Computed values

compound, symmetry, theory, result
Mg5Ag4Al4, I4/m, r2SCAN meta-GGA, Ag–Al nearest-neighbor distance 2.66 Å; Mg–Ag nearest-neighbor distance 2.73 Å
Ba6Au2N, P21/c, r2SCAN meta-GGA, per-atom electron population of the occupied Ba(5p) states 6.0; centroid of the occupied Ba 5p PDOS (E_F = 0) -14.27 eV; per-atom electron population of the occupied Au(5d) states 9.8; centroid of the occupied Au 5d PDOS (E_F = 0) -4.50 eV; per-atom electron population of the occupied N(2p) states 4.8; centroid of the occupied N 2p PDOS (E_F = 0) -2.08 eV
FrTiSe2, "C2/c, #15", r2SCAN+rVV10, m*_DOS (electrons) 5.7 m_0; effective density of states in the conduction band at 300 K 3.4e+20 per cm³; energy of the next same-spin conduction band above the lowest conduction band 0.16 eV; effective mass (holes) 6.9 m_0; hole DOS mass m_dh 13 m_0; effective DOS N_v (T = 300 K) 1.1e+21 per cm³
TlCuPaS4, "P2_1/m, #11", r2SCAN meta-GGA, ratio of absorption cross-section to particle volume for a small sphere suspended in water at wavelengths of 400 to 700 nm 16 μm²/μm³; ratio of absorption cross-section to particle volume for a small sphere suspended in water at wavelengths of 700 to 1350 nm 4.0 μm²/μm³
SbAs3, "Pmmn, #59", r2SCAN meta-GGA, mean Bader effective charge Q_B of Sb 0.43 e; mean Bader effective charge Q_B of As -0.14 e
VCl4, "P-1, #2", r2SCAN+U+rVV10, energy above the hull (EAH) 13 meV/atom; density ρ 2.29 g cm⁻³
BaNi5InP2, "P4/mmm, #123", r2SCAN meta-GGA, Ba 5d PDOS at E_F (states/eV/Ba atom) 0.35; Ni 3d PDOS at E_F (states/eV/Ni atom) 0.67; In 5s PDOS at E_F (states/eV/In atom) 0.12; In 5p PDOS at E_F (states/eV/In atom) 0.19; P 3p PDOS at E_F (states/eV/P atom) 0.43
Na2CoSe2, "Ibam, #72", r2SCAN meta-GGA, ΔE to next VB (same spin) 0.15 eV
Bi2MnTiO6, R3, r2SCAN+U, elastic shear modulus 26.5 GPa; modulus of elasticity in tension 72.7 GPa; ν 0.37; density ρ 7.77 g cm⁻³; bulk modulus 86.9 GPa; elastic anisotropy index Aᵁ 7.1
Mg5AgIn2Ga2, P4/mbm, r2SCAN meta-GGA, ratio of absorption cross-section to particle volume for a small sphere suspended in water at wavelengths of 400 to 700 nm 9.6 μm²/μm³; ratio of absorption cross-section to particle volume for a small sphere suspended in water at wavelengths of 700 to 1350 nm 1.8 μm²/μm³
K3SeF, Pm-3m, r2SCAN + spin-orbit coupling, split-off energy Δ_so 0.32 eV; SOC-induced valence-band spin splitting 0.00 meV; VB spin-splitting coefficient α 0.00 eV Å; conduction-band spin splitting Δ_c 0.00 meV; conduction-band spin-splitting coefficient α 0.00 eV Å
W2MoTe2Se4, "P3m1, #156", r2SCAN+rVV10, energy separation between the two highest valence bands 0.65 eV
Cs2Au2ZrTe4, "C222, #21", r2SCAN+rVV10, average Bader volume per Cs atom 37.9 Å3; average Bader volume per Au atom 28.3 Å3; average Bader volume per Zr atom 16.3 Å3; average Bader volume per Te atom 41.5 Å3
EuIrGeH, "P4/nmm, #129", r2SCAN meta-GGA, magnetization M 1.7 μB per atom
Pd6Au5Sn, Immm, r2SCAN meta-GGA, absorptive part of the interband relative permittivity at 0.5 eV 49; absorptive part of the interband relative permittivity at 0.75 eV 27; absorptive part of the interband relative permittivity at 1 eV 29; absorptive part of the interband relative permittivity at 1.25 eV 28; absorptive part of the interband relative permittivity at 1.5 eV 26; absorptive part of the interband relative permittivity at 2 eV 16
C14H13IN2O3, P-1, r2SCAN+rVV10, energy above the hull (EAH) 361 meV/atom; E_coh per atom 4.85 eV/atom; density ρ 1.91 g cm⁻³; formation energy per atom including spin-orbit coupling -0.067 eV/atom